When gas-phase dissociative attachment (e + Cr(C6H6)(CO)3 → C6H6 + Cr(CO)3⁻) is calculated with ωB97M-V//ωB97X-D3(BJ) (remark: not checked against measurements; the double hybrid and the other functionals disagree; a ground state's spin is unsure), the Eth (thermochemical, 0 K) is 1.56 eV.

We ran PBEsol on HSE06 geometries on an aluminum atom occupying a silicon lattice site next to a vanadium atom occupying a silicon lattice site in 4H-CSi (4H polytype, charge -1, spin 1/2, on the hexagonal site of Si and the quasi-cubic site of Si, about Cs symmetry, nucleus: Si with 4 C at 1.85 to 1.90 Å, 3.11 Å from the atom with the most spin, mean of 2 alike) and found that its spin density integrated over the atom's Voronoi cell is 0.011 electrons.

When Zr–O bond cleavage in Zr(OH)3-OZr(OH)3 (ZrO2 cluster model) by HO2⁻ in aqueous solution with the anion's O–O bond left intact (3 further explicit waters, etchant at 1 mol/L, an alternative to the lowest path found, a path on which the metal first binds the new group) is calculated with ωB97M-V/SMD//B3LYP-D4 (remark: this method missed its lab check; the metal has fewer neighbors than in many solids, so may react far more easily than its film; the metal may hold too few waters; ωB97M-V's barriers on metals are below measured ones; forms with a further bridge, which can be much lower, were left out), the largest free energy barrier at 25 °C measured from the reactants or any preceding minimum is 42.8 kJ mol⁻¹.

When (V_O + N) near the interface of amorphous SiO2 with overlying monoclinic HfO2(001) (5.9 Å into the monoclinic HfO2 from interface 1) is calculated with DFT-r2SCAN (remark: one site in one model; a metastable level in HSE06; the same calculation in HSE06 missed its lab check), the (+1/0) charge transition level above the VBM of monoclinic HfO2 is 1.18 eV and the (0/-1) charge transition level above the VBM of monoclinic HfO2 is 1.37 eV.

When Nb(CH3) adsorbed on the Si-terminated NbSi2(10-12) surface precovered with 9.8 Si atoms/nm² (1.53 nm² cell) is calculated with rev-vdW-DF2, the Bader net charge Q_ads is 0.72 e, the work-function difference between the surface with and without the adsorbate is -0.07 eV and the top harmonic vibrational frequency of the adsorbed species is 3033 1/cm.

When a surface O atom (bonded to Ga, and to Hf of the adsorbate; 0.5 Å below the adsorbate-free surface's top heavy atom) beside the adsorbed product of the step O-Hf(NMe2)3* + H2O → O-Hf(NMe2)2(OH)* + HNMe2 (earlier: Hf(NMe2)4 binds at O-H and loses NMe2 as HNMe2) on OH-terminated amorphous InGaZnO4 (6.9 OH nm⁻²) (coverage 0.86 per nm²) is calculated with HSE06 ΔSCF on r2SCAN+rVV10 geometries (remark: its lab check passed, but had no case like this; one small patch, and a learned potential made the glass; the surface is metastable, as it has a lower form; the product may have lower forms), the O 1s core-level binding energy (CLBE, from the surface's pre-adsorption vacuum level, aligned to one measured peak) is 535.09 eV and the O 1s binding energy shift relative to the substrate peak is 0.56 eV.

When the reaction NH3(g) → NH2* + H* (dissociative adsorption; NH2 goes to the Ga atom and H to the As atom) at two bonded surface atoms (bare Ga and bare As) on clean GaAs (110) (1.35 nm² cell) is calculated with transition-state theory on HSE06-D3(BJ)//r2SCAN+rVV10 (remark: r2SCAN+rVV10 missed its lab check on barriers), the common logarithm of the barrier-crossing frequency per free site, in s⁻¹, from the gas at 1 Torr and 400 °C is -3.6, the common logarithm of the barrier-crossing frequency per free site, in s⁻¹, from the gas at 1 Torr and 550 °C is -2.5, the common logarithm of the barrier-crossing frequency per free site, in s⁻¹, from the gas at 1 Torr and 700 °C is -1.6, the log10(k/s⁻¹) from the adsorbed state at 400 °C is -2.3, the log10(k/s⁻¹) from the adsorbed state at 550 °C is 0.5 and the log10(k/s⁻¹) from the adsorbed state at 700 °C is 2.5.

When the reaction CH3* → CH2* + H* on Si-terminated C54-TiSi2(111) precovered with 10.3 CH3 per nm² (1.36 nm² cell) is calculated with harmonic transition-state theory on rev-vdW-DF2 (remark: this method missed its lab check on clean surfaces' barriers; the surface itself rearranges; the layer rearranges into a lower form than its reference; the layer has a lower arrangement that the search missed; counts from the reactant's rearranged layer; may include a further rebuilding of the surface), the log10(kf/s⁻¹) at 200 °C is 4.5, the log10(kf/s⁻¹) at 300 °C is 6.0 and the log10(kf/s⁻¹) at 400 °C is 7.1.

We ran r2SCAN+rVV10//rev-vdW-DF2 on the breakup of surface-bound Mo(C6H6) into surface-bound Mo and C6H6 fragments on (321)-oriented molybdenum predosed with oxygen to a surface density of 16.2 atoms/nm² (1.11 nm² cell) (remark: this method puts whole depositions too far uphill; an adsorbed state may be short-lived) and found that its energy change of the surface reaction, each species adsorbed on its own is 2.10 eV.

When the reaction In* + 3 F* + 3 iPrOH(g) → In vacancy + In(OiPr)3(g) + 3 HF(g) at a top In atom (originally bonded to 3 O and 3 F) on fluorinated bixbyite In2O3(111), with 3.4 F per nm² (1.78 nm² cell) is calculated with HSE06-D3(BJ)//r2SCAN+rVV10 (remark: r2SCAN+rVV10 missed its lab check on which materials etch), the overall ΔE per removed atom is 6.91 eV.

We ran RPBE//rev-vdW-DF2 on SiClI3(a) → SiI3(a) + Cl(a) on CoSi2(110)-Co/Si (remark: a lower path, on which other bonds change too, may exist) and found that its transition-state energy relative to the gas-phase reactant is 0.65 eV.

When an O atom (neighbours Ga at 1.87 Å (which has 4 O), Ga at 1.93 Å (4 O), In at 2.13 Å (6 O); 1.46 Å from the defect) at an O vacancy (charge +2; the missing O was bonded to 1 In and 2 Ga; nearest metals Ga at 1.7 Å, In at 2.4 Å, Ga at 2.9 Å, Ga at 3.0 Å and In at 3.4 Å) in amorphous InGaZnO_x (In/Ga/Zn molar ratio 3/2/1) (1 eV broadening, energy scale calibrated to ZnO's measured peak) is calculated with LAK with a full core hole on r2SCAN geometries (remark: such values missed their lab check; a learned potential made the glass; includes a lasting rearrangement of the glass), the E_onset (O K-edge, σ = 0.25 Mb) is 532.23 eV, the centroid energy of the O K-edge absorption spectrum between 528 and 548 eV is 538.18 eV, the oxygen K-edge absorption peak energy (1st of 2 peaks) is 534.5 eV and the O K-edge XAS peak position (peak 2 of 2) is 536.4 eV.

When an O atom (bonded to 2 In, 1 Ga and 1 Zn; 3.94 Å from the defect) at interstitial H (charge -1; as a hydroxyl; nearest metals Ga at 2.4 Å, Zn at 2.5 Å, In at 2.6 Å, In at 2.8 Å and In at 2.9 Å) in amorphous In-Ga-Zn oxide (In:Ga:Zn = 3:1:1) is calculated with HSE06 on r2SCAN geometries (remark: such values missed their lab check; a learned potential made the glass; it may ionize in a larger cell; metals trap two of the electrons, and in HSE06 such forms are almost never as stable as charge +1; includes a lasting rearrangement of the glass; the sign means little, as η is near 1), the ¹⁷O NMR quadrupolar coupling parameter C_Q is 2.45 MHz.

We ran rev-vdW-DF2 on N2H4 adsorbed on Rh(111) precovered with 3.0 PF3 per nm² (1.01 nm² cell) and found that its shortest adsorbate-to-substrate N–Rh bond distance is 2.13 Å, its d_N–H of the adsorbed species is 1.03 Å and its N–N bond length in the adsorbate is 1.47 Å.

We ran DFT-r2SCAN on an In atom (bonded to 5 O; 3.94 Å from the defect) at interstitial H (charge +1; as a hydroxyl; nearest metals Ga at 2.3 Å, Ga at 2.4 Å, In at 2.8 Å, Ga at 3.0 Å and Ga at 3.0 Å) in In-Ga-O in the amorphous phase (In:Ga at. ratio 1:2) (remark: not checked against measurements; a learned potential made the glass; without the cell's charged background, about 0.2 eV higher per unit of positive charge; with the core hole its sign may differ) and found that its In 1s binding energy shift without final-state effects, relative to the In average in the defect-free film is 0.37 eV and its initial-state indium 1s core-electron binding energy minus that of the same atom without the defect is 0.13 eV.

When the electron-impact appearance of W(CO)5⁺ from gaseous W(CO)5(thf), with neutral THF and 2 e⁻ as co-products (thf: tetrahydrofuran) is calculated with B2GP-PLYP-D3(BJ)//ωB97X-D3(BJ) (remark: not checked against measurements), the Eth (thermochemical, 0 K) is 9.84 eV.